DFT results

According to r²SCAN+U, the lithium manganese neptunium chloride Li$_{2}$MnNpCl$_{8}$ in P2/m, #10 has a field gradient Vzz (Li) of 0.099 ×10²¹ V/m², a field gradient's asymmetry (Li) of 0.50, a quadrupole coupling size (Li) of 0.095 MHz, a highest NQR line (Li) of 0.050 MHz, a field gradient Vzz (Mn) of -4.99 ×10²¹ V/m² and a field gradient's asymmetry (Mn) of 0.15.
According to r²SCAN+rVV10, the Rb-Ba-Mg-Bi compound Rb$_{2}$BaMgBi$_{2}$ in Pmc2$_{1}$, #26 has a field gradient Vzz (Ba) of 5.39 ×10²¹ V/m², a field gradient's asymmetry (Ba) of 0.01, a quadrupole coupling size (Ba) of 30.8 MHz, a highest NQR line (Ba) of 15.4 MHz, a field gradient Vzz (Mg) of -0.69 ×10²¹ V/m² and a field gradient's asymmetry (Mg) of 0.57.
At the r²SCAN+U level, Sr2YbCu2O4Cl2 in I4/mmm shows a field gradient Vzz (Sr) of 0.16 ×10²¹ V/m², a field gradient's asymmetry (Sr) of 0.28, a quadrupole coupling size (Sr) of 1.20 MHz, a highest NQR line (Sr) of 0.199 MHz, a field gradient Vzz (Cu) of 3.55 ×10²¹ V/m² and a field gradient's asymmetry (Cu) of 0.04.
According to r²SCAN, SrMg3Ir in Pm-3m has a field gradient Vzz (Sr) of 0.00 ×10²¹ V/m², a field gradient Vzz (Mg) of -3.86 ×10²¹ V/m², a field gradient's asymmetry (Mg) of 0.00, a quadrupole coupling size (Mg) of 18.6 MHz, a highest NQR line (Mg) of 5.58 MHz and a field gradient Vzz (Ir) of 0.00 ×10²¹ V/m².